{"compound": "Co2Ag3Al3", "space_group": "P4/mmm", "method": "GGA-PBEsol", "mean atomic volume [Å³/atom]": 14.0}
{"compound": "Ga5N4Sb", "space_group": "R3m", "system": "+0.5% biaxial strain in the (0001) plane", "method": "r²SCAN+rVV10", "unit-cell parameter a [Å]": 3.185, "lattice constant c [Å]": 49.75, "ρ_calc [g/cm³]": 5.999, "average nearest-neighbor distance ⟨d_NN⟩ [Å]": 2.027, "shortest Sb–neighbor distance in the first coordination shell [Å]": 2.699, "longest Sb–X distance (X = first-shell neighbor) [Å]": 2.699}